Computed values

r2SCAN run on TiRh4Ir (space group Cmmm) finished: ρλ product along the least favorable axis = 10.8 ×10⁻¹⁶ Ω m²
r2SCAN run on La6N5F (space group C2/m) finished: ρλ product along the least favorable axis = 23.6 ×10⁻¹⁶ Ω m²
r2SCAN run on Sr2Au4Sn3Ge (space group P-4m2) finished: ρλ product along the least favorable axis = 30.7 ×10⁻¹⁶ Ω m²
r2SCAN run on Sr2Ru2GeN (space group Immm) finished: ρλ product along the least favorable axis = 605 ×10⁻¹⁶ Ω m²
r²SCAN+rVV10 run on BaPdAs (space group I41md) finished: ρλ product along the least favorable axis = 37.0 ×10⁻¹⁶ Ω m²
r2SCAN run on Ca2Ag3Au (space group Cm) finished: ρλ product along the least favorable axis = 22.0 ×10⁻¹⁶ Ω m²
r²SCAN+rVV10 run on Pt2Bi3 (space group R-3c) finished: ρλ product along the least favorable axis = 21.0 ×10⁻¹⁶ Ω m²
r2SCAN run on SrBi3Ru4O14 (space group C2) finished: ρλ product along the least favorable axis = 96.3 ×10⁻¹⁶ Ω m², charge-current spin polarization Pj = -3 %
r2SCAN run on LuFe6Ge6 (space group P6/mmm) finished: ρλ product along the least favorable axis = 26.9 ×10⁻¹⁶ Ω m²
r2SCAN run on Y3Ag5 (space group P-62m) finished: ρλ product along the least favorable axis = 25.8 ×10⁻¹⁶ Ω m²
r2SCAN run on Co2ZnAl (space group P4/mmm) finished: ρλ product along the least favorable axis = 18.0 ×10⁻¹⁶ Ω m²
r2SCAN run on Cu3Ag (space group P2_1/m) finished: ρλ product along the least favorable axis = 8.17 ×10⁻¹⁶ Ω m²
r2SCAN run on La3Ni4Ga7 (space group C2/m) finished: ρλ product along the least favorable axis = 33.7 ×10⁻¹⁶ Ω m²
r2SCAN run on Ba2Sr2Ca (space group Immm) finished: ρλ product along the least favorable axis = 139 ×10⁻¹⁶ Ω m², charge-current spin polarization Pj = 34 %
r2SCAN run on Ca6ZnIn3 (space group P2_1/m) finished: ρλ product along the least favorable axis = 103 ×10⁻¹⁶ Ω m²
r2SCAN run on Ca3La3Pd4 (space group Amm2) finished: ρλ product along the least favorable axis = 34.4 ×10⁻¹⁶ Ω m²
r²SCAN+rVV10 run on Td-molybdenum ditelluride finished: ρλ product along the least favorable axis = 138 ×10⁻¹⁶ Ω m²
r2SCAN run on ScRu2Si (space group P4/mmm) finished: ρλ product along the least favorable axis = 11.6 ×10⁻¹⁶ Ω m²
r2SCAN run on TiCo2Pt (space group P4/mmm) finished: ρλ product along the least favorable axis = 14.9 ×10⁻¹⁶ Ω m², charge-current spin polarization Pj = -43 %
r2SCAN run on CrCo5Ir6 (space group Immm) finished: ρλ product along the least favorable axis = 8.60 ×10⁻¹⁶ Ω m², charge-current spin polarization Pj = -12 %
r2SCAN run on Ni4BP (space group C2/c) finished: ρλ product along the least favorable axis = 14.0 ×10⁻¹⁶ Ω m²
r2SCAN run on Hf3VPd12 (space group P4/mmm) finished: ρλ product along the least favorable axis = 59.0 ×10⁻¹⁶ Ω m², charge-current spin polarization Pj = -5 %
r2SCAN run on Ti6TaIr5 (space group Immm) finished: ρλ product along the least favorable axis = 25.6 ×10⁻¹⁶ Ω m²
r2SCAN run on SrPdPt2Ga2 (space group P-3m1) finished: ρλ product along the least favorable axis = 22.2 ×10⁻¹⁶ Ω m²
r2SCAN run on Ni2PtZn (space group I-4m2) finished: ρλ product along the least favorable axis = 10.8 ×10⁻¹⁶ Ω m², charge-current spin polarization Pj = 65 %
r2SCAN run on LaCo2Zn3 (space group Pmma) finished: ρλ product along the least favorable axis = 39.9 ×10⁻¹⁶ Ω m²
r2SCAN run on Fe2Ni3Pd4 (space group C2/m) finished: ρλ product along the least favorable axis = 16.2 ×10⁻¹⁶ Ω m², charge-current spin polarization Pj = 67 %
r2SCAN run on Zr8Ga2C3N3 (space group P-3m1) finished: ρλ product along the least favorable axis = 58.6 ×10⁻¹⁶ Ω m²
r2SCAN run on V2RhPt8 (space group C2/m) finished: ρλ product along the least favorable axis = 16.0 ×10⁻¹⁶ Ω m², charge-current spin polarization Pj = 20 %
r2SCAN run on La2Mg3In4 (space group Cmce) finished: ρλ product along the least favorable axis = 34.0 ×10⁻¹⁶ Ω m²
r2SCAN run on SrPt2Zn2 (space group I4/mmm) finished: ρλ product along the least favorable axis = 16.3 ×10⁻¹⁶ Ω m²
r2SCAN run on Mg2HfPd2 (space group Cmmm) finished: ρλ product along the least favorable axis = 12.7 ×10⁻¹⁶ Ω m²